First-principles data

NaLiTiO3 (space group C2/c)
functional: DFT-HSE06
calculated band-gap energy: 5.28 eV

Ac4C2Cl5 (space group Immm)
functional: r2SCAN+rVV10
magnetic moment per atom: 0.00 μ_B/atom